crystal & system & theory & remark & Si-29 contact hyperfine constant [MHz] & ²⁹Si anisotropic HFCC A_aniso (A∥ = A_iso + 2A_aniso) [MHz] \\
\hline
Si & pair made of an Ag substitutional and the H interstitial, charge -1, spin 1/2, about Cs symmetry, nucleus: Si with 3 Si at 2.32 to 2.36 Å and 1 Ag at 2.46 Å, with the most spin, mean of 2 alike & PBEsol on HSE06 geometries & not fully relaxed; the isotropic part lacks core polarization & -94.5 & -20.4 \\